Computed values

With DD-RSH-CAM, we obtain for C on Hf's site in monoclinic HfO2 [P21/c] a transition level above valence band (+1/0) of 1.59 eV, a transition level below conduction band (+1/0) of 5.20 eV, a transition level above valence band (0/-2) of 5.20 eV, a transition level below conduction band (0/-2) of 1.59 eV, a transition level above valence band (-2/-4) of 5.81 eV and a transition level below conduction band (-2/-4) of 0.97 eV.
With CCSD(T)//PBE0-D3(BJ), we obtain for the gas-phase reaction Ti(NMe2)3(NEt2) → Ti(NMe2)3 + NEt2 (remark: not checked against measurements) a bond dissociation enthalpy at 298 K of 348.6 kJ/mol.
Calculations on an ordered alloy with Sc substituting for 1 of 6 Al atoms in AlN [P6₃mc] (WZ structure, P31m Al₅ScN₆ cell, charge state q = 0, (101̄0)[1̄21̄0] shear loading, other σij = 0) with r2SCAN meta-GGA yield a strain energy (at 1.4% shear strain) of 0.7 meV/atom, a strain energy (at 3.5% shear strain) of 4.4 meV/atom, a strain energy (at 7% shear strain) of 17.2 meV/atom, a strain energy (at 10.5% shear strain) of 37.7 meV/atom, a strain energy (at 14% shear strain) of 64.6 meV/atom and a strain energy (at 17.5% shear strain) of 96.3 meV/atom.
With r²SCAN + T-matrix and Boltzmann transport, we obtain for the point defect P_Ga in β-Ga₂O₃ (tetrahedrally coordinated Ga site, charge state +2, free-carrier scattering neglected, defect concentration 1 × 10²⁰ cm⁻³, directionally averaged) (remark: this method missed its lab check on dopants that give free carriers; the defect's scattering is probably a little low) a lattice thermal conductivity at 300 K (with only the defect's force-constant change) of 15.6 W/(m K).
Calculations on rutile TiO2 with 2 Al for Ti and 1 O vacancy in 8 formula units (lowest arrangement found, (110) film at -2% biaxial strain, space group Cm, the ideal rutile cell's axes a ≤ b, single domain at 0 K and fixed strain) with r²SCAN+rVV10 with PBEsol's Born charges and ε∞ (remark: this method missed its lab check; undoped rutile TiO2 comes out much too soft) yield a lowest principal static permittivity of 20.2, a middle principal static permittivity of 23.2 and a highest principal static permittivity of 36.5.
Calculations on the dissociative attachment process e + IrClBr₃ → Br + IrClBr₂⁻ in the gas phase with PBE0-D3(BJ)//ωB97X-D3(BJ) (remark: not checked against measurements; a ground state's spin is unsure) yield a thermochemical threshold energy at 0 K of -1.40 eV.
With rev-vdW-DF2//r²SCAN+rVV10, we obtain for the reaction H* + H* → H2(g) (recombinative desorption) at two bonded surface atoms (Ge-H and Ge-H) on H-covered Ge(110) (1.36 nm² cell) (remark: not checked against measurements) a reaction energy (to the separated products) of 0.95 eV, a reaction energy (to the adsorbed products, before desorption) of 0.90 eV and a desorption energy of the gaseous product of 0.05 eV.
Calculations on a Zn atom (bonded to 4 O and 1 H; to 5 O without the defect; 1.96 Å from the defect) at an O vacancy holding one H (charge +1; as H on metal; the missing O was bonded to 1 In, 1 Ga and 2 Zn; nearest metals Ga at 1.8 Å, Zn at 2.0 Å, In at 2.1 Å, Zn at 2.7 Å and Zn at 3.0 Å) in a-In–Ga–Zn–O with cation ratio In:Ga:Zn = 5:1:6 with HSE06 on r²SCAN geometries (remark: such values missed their lab check; a learned potential made the glass) yield a quadrupole coupling C_Q of ⁶⁷Zn of -13.0 MHz.